DFT results

Rb2K2SeS4 (Cmm2) by GGA-PBEsol (remark: doubtful: it includes the strain energy of another functional's geometry) => alloy formation enthalpy from the P-43m parent compounds Rb4SeS4 and K4SeS4 3.342 meV/atom